DFT results

DFT (r2SCAN) run on Mn2AlB2 MAB phase [Cmmm], +3% biaxial strain in the (001) plane, other dimensions held finished: magnetization M = 0.9 Bohr magnetons per atom
hybrid DFT (HSE06) run on cubic MnPt7 [#225] (remark: not the ground state) finished: magnetization M = 0.9 Bohr magnetons per atom